Compound & Space group & Theory & Incompressibility [GPa] \\
\hline
tetragonal MgPt$_4$In$_3$ & I4/mmm & DFT-r2SCAN & 155 \\
tetragonal ZrTiRh$_4$Zn$_2$ & P4/mmm & DFT-r2SCAN & 201 \\
Zr2Pd2In & P4/mbm & DFT-r2SCAN & 139 \\
orthorhombic YRh$_4$Si$_2$ & Pnma & DFT-r2SCAN & 196 \\
orthorhombic Mg$_3$ZnO$_4$ & Pmmm & DFT-r2SCAN & 173 \\
monoclinic Sr$_5$Ga$_2$ & C2/c & DFT-r2SCAN & 20 \\
monoclinic V$_2$MoO$_8$ & C2/m & DFT-r2SCAN & 169 \\
tetragonal La$_2$Ag$_3$Zn$_4$In & P$\bar{4}$m2 & DFT-r2SCAN & 74 \\
Sc2Au & Pnma & DFT-r2SCAN & 91 \\
tetragonal Ta$_3$Pd$_2$ & I4/mmm & DFT-r2SCAN & 212 \\
hexagonal K$_3$Si(NO$_3$)F$_6$ & P6$_3$/mmc & DFT-r2SCAN & 26 \\
Ca2MgPt2 & Immm & DFT-r2SCAN & 75 \\